Q: What does HSE06 hybrid DFT give for NaMn2SbTe in I41md?
A: The net magnetic moment μ is 0.00 μB per atom.

Q: What does r2SCAN meta-GGA give for Ta3B8 in C2/m?
A: The net magnetic moment μ is 0.00 μB per atom.

Q: What does r2SCAN+U give for F12Fe2Li3Pd in #109?
A: The net magnetic moment μ is 0.00 μB per atom.

Task: estimate the r2SCAN+U result for CrF6W in #12.
Answer: net magnetic moment μ 0.00 μB per atom

Task: estimate the r2SCAN+U result for Co3Li7O10 in #12.
Answer: net magnetic moment μ 0.00 μB per atom

Q: What does DFT (PBE) give for B12Be2Mg5 in #10?
A: The net magnetic moment μ is 0.00 μB per atom.

Task: estimate the r2SCAN+D4 result for As4O15P4 in #146.
Answer: net magnetic moment μ 0.00 μB per atom

Task: estimate the r2SCAN meta-GGA result for K3O4V in #36.
Answer: net magnetic moment μ 0.00 μB per atom

Task: estimate the r2SCAN+U result for F5Fe in #87.
Answer: net magnetic moment μ 0.61 μB per atom

Q: What does r2SCAN+U+rVV10 give for Cl6CrCs2Sn in #15?
A: The net magnetic moment μ is 0.00 μB per atom.

Q: What does vdW-DF-cx give for I2La2RhRu in #164 (remark: the magnetic order is undecided)?
A: The net magnetic moment μ is 0.06 μB per atom.

Task: estimate the r2SCAN meta-GGA result for Fe2LiMoO6 in #146.
Answer: net magnetic moment μ 0.00 μB per atom